Computed values

formula & space group & functional & inverse range of the screening [Å⁻¹] \\
\hline
ZnIBr & I212121 & a fit to the RPA's screening (on r2SCAN's bands) & 1.18 \\